Simulation summary

F diffusion along the Σ3 (110) twist grain boundary in bcc Mo; DFT-r2SCAN (remark: this method missed its lab check); energy of the substitutional F above the most stable state of F there 0.11 eV; energy of the interstitial F above the most stable state of F there 0.00 eV